First-principles data

wurtzite GaN, substitutional Mn impurity at the Ga site next to a substitutional Si impurity at the Ga site (Mn(Ga)–Si(Ga)), charge state 0, total spin 5/2, point group approx. Cs by HSE06 => total gallium spin population 0.10 electrons, total manganese spin population 4.57 electrons, total nitrogen spin population 0.31 electrons, total silicon spin population 0.01 electrons
monoclinic Ga₂O₃, substitutional Rh impurity at the Ga site (Rh(Ga)), q = +1, S = 1/2, 6-fold coordinated Ga site with a mean O–Ga distance of 2.00 Å, approximate Cs symmetry by r2SCAN on HSE06 geometries => total gallium spin population 0.00 electrons, total oxygen spin population 0.37 electrons, total rhodium spin population 0.63 electrons